demicheleite-(Cl) (BiSCl) in Pnma, -3% uniaxial strain along [010] by PBEsol+D3(BJ) → hole effective mass (harmonic mean over directions) 0.689 m0
Ga2Al2As3Sb in Pm by GGA-PBEsol (remark: doubtful) → hole effective mass (harmonic mean over directions) 0.301 m0
Ag5Cl4Br in I4/mmm by PBE+D3(BJ) → hole effective mass (harmonic mean over directions) 0.503 m0
GeTiO3 in P4mm by GGA-PBEsol → hole effective mass (harmonic mean over directions) 0.612 m0
Ge8SSe7 in Cm by optB88-vdW → hole effective mass (harmonic mean over directions) 0.379 m0
GeSi7 in R3m by GGA-PBE → hole effective mass (harmonic mean over directions) 0.200 m0
24R-SiC in R3m, +2.4% shear strain between [0001] and [1-100] by PBE+D3(BJ) → hole effective mass (harmonic mean over directions) 0.629 m0 [measured: unstrained SiC (alpha, wurtzite, P63mc): hole mass 1 m_e (300 K)]
PbMgS2 in P3m1 by mBJ → hole effective mass (harmonic mean over directions) 0.783 m0
HfGe3O8 in P-42m by GGA-PBEsol → hole effective mass (harmonic mean over directions) 1.537 m0
AlTaO4 in C2/m, -3% biaxial strain in the (001) plane, other dimensions held by GGA-PBEsol → hole effective mass (harmonic mean over directions) 2.401 m0, strain energy per atom 34.48 meV atom⁻¹, half-trace of the in-plane stress tensor (compression negative) -16.20 GPa
CdMg3O4 in P3m1 by GGA-PBE → hole effective mass (harmonic mean over directions) 1.209 m0
Sr3MgNb2O9 in P-3m1, +1% uniaxial strain along [11-20] by RPBE (remark: doubtful) → hole effective mass (harmonic mean over directions) 1.303 m0
Zn3In2Si3N8 in Pm, -1% uniaxial strain along [100] by DFT-LDA (remark: doubtful) → hole effective mass (harmonic mean over directions) 0.820 m0
Ga2AlN3 in C2/m by r2SCAN+SOC → hole effective mass (harmonic mean over directions) 0.659 m0
ZrCl4 in P2/c by DFT-LDA (remark: doubtful) → hole effective mass (harmonic mean over directions) 1.354 m0
ScInAlN3 in Imm2, +0.8% uniaxial strain along [001] by AM05 → hole effective mass (harmonic mean over directions) 0.495 m0
HfSiC2 in P63mc by r²SCAN → hole effective mass (harmonic mean over directions) 0.469 m0, Voigt–Reuss–Hill shear modulus 64.65 GPa, polycrystalline Young's modulus (Hill) 172.4 GPa, C11 295.8 GPa, C12 95.82 GPa
Hf2N2O in C2/c, -3% biaxial strain in the (001) plane, other dimensions held by r²SCAN (remark: doubtful) → hole effective mass (harmonic mean over directions) 0.711 m0
InGaSe2, two-dimensional (2D) nanosheet by DFT-LDA (remark: doubtful) → hole effective mass (harmonic mean over directions) 3.829 m0
LiBiBr4 in C2/m by r2SCAN+D3(BJ) (remark: doubtful) → hole effective mass (harmonic mean over directions) 1.127 m0
NaFeO2 in C2/m by PBEsol+U (remark: doubtful) → hole effective mass (harmonic mean over directions) 1.179 m0
Cu2S in P43212, -0.5% uniaxial strain along [110] by DFT-LDA (remark: doubtful) → hole effective mass (harmonic mean over directions) 1.060 m0 [measured: unstrained Cu2S (γ): hole mass 0.58 m_e (single crystal, 300 K, thermoelectric power)]
tetragonal BaTiO3 in P4mm, +0.8% uniaxial strain along [001] by GGA-PBE (remark: doubtful) → hole effective mass (harmonic mean over directions) 1.248 m0
Al2TeSe in Cm by PBE+D3(BJ) → hole effective mass (harmonic mean over directions) 0.395 m0
GeHf2N4 in Pm by r²SCAN (remark: doubtful) → hole effective mass (harmonic mean over directions) 2.059 m0
HgZnS2 in Cm, +3% uniaxial strain along [010], other dimensions held by DFT-LDA → hole effective mass (harmonic mean over directions) 0.294 m0, strain energy per atom 5.958 meV atom⁻¹, stress along the uniaxial loading direction (positive for tension) 2.893 GPa
SrCaAsI in Pmm2, +1% biaxial strain in the (001) plane by r²SCAN → hole effective mass (harmonic mean over directions) 0.890 m0
PbAl2HfO6 in P4/mmm by DFT-LDA (remark: doubtful) → hole effective mass (harmonic mean over directions) 0.443 m0
LaB3O6 in C2 by GGA-PBE → hole effective mass (harmonic mean over directions) 3.331 m0
ZrSeS in P3m1, on the lattice of SnSeS by r2SCAN+D3(BJ) → hole effective mass (harmonic mean over directions) 0.348 m0
SnGe7S2Se6 in Pm, -1.6% biaxial strain in the (001) plane by rev-vdW-DF2 → hole effective mass (harmonic mean over directions) 0.449 m0, strain energy per atom 3.959 meV atom⁻¹, half-trace of the in-plane stress tensor (compression negative) -1.670 GPa
LaYGa2O6 in P4/mmm, at 3 GPa by rSCAN → hole effective mass (harmonic mean over directions) 0.884 m0